DFT results

wurtzite gallium mononitride, (Li_Ga + B_Ga) complex, spin state with total moment 0 μB for defect charge 0 and 1 μB for defect charge -1 by r²SCAN (remark: the same atoms are lower as another defect; the spin is unsure; one charge would lose its carrier to a band; one vibration describes it poorly; such values missed their lab check) => 1D effective phonon energy ħΩ, charge 0, 0/-1 CCD 46 meV, 1D effective phonon energy ħΩ, charge -1, 0/-1 CCD 52 meV